Simulation summary

r²SCAN run on gold germanide AuGe₂ (space group Pnnm) finished: real part of the dielectric function at 633 nm = 6.4, dielectric loss factor ε″ at 633 nm wavelength = 30
r²SCAN run on intermetallic RhCuZn₂ (space group Fm3̄m) finished: real part of the dielectric function at 633 nm = -8.5, dielectric loss factor ε″ at 633 nm wavelength = 13